formula & space group & functional & enthalpy of formation [eV per atom] \\
\hline
Sr$_2$CoCuP$_2$ & P$\bar{6}$m2, no. 187 & r2SCAN & -0.83 \\
Y$_{12}$Ni$_6$Pt & Im$\bar{3}$, no. 204 & r2SCAN & -0.35 \\
Rh$_9$Ir$_2$Pd & P4/mmm, no. 123 & r2SCAN & 0.01 \\
BaNdZn3GaO7 & P63mc & r2SCAN & -2.35 \\
Sm$_3$CoAlS$_7$ & P6$_3$, no. 173 & r2SCAN & -1.85 \\
Y3Mg3Au2Zn & P-62m & r2SCAN & -0.60 \\
SrZn$_3$Al & I4mm, no. 107 & r2SCAN & -0.25 \\
C$_6$H$_{12}$N$_2$O$_6$P$_2$Zn$_2$ & P2$_1$/c, no. 14 & r2SCAN+rVV10 & -0.77 \\
Sc4CSb2 & I4/mmm & r2SCAN & -0.99 \\
Zr$_2$PdSb$_3$ & P$\bar{4}$m2, no. 115 & r2SCAN & -0.67 \\
C24H26CuO4 & P-1 & r2SCAN+rVV10 & -0.18 \\
CeCmZr2O7 & Imma & r2SCAN+U & -3.82 \\
V$_2$CoNi & P4/mmm, no. 123 & r2SCAN & -0.12 \\
HfTaCAs & P$\bar{6}$m2, no. 187 & r2SCAN & -0.91 \\
V4FeRu3 & Pmmm & r2SCAN & -0.25 \\
Sr$_2$BiAs$_2$ & P4/mbm, no. 127 & r2SCAN+rVV10 & -0.98 \\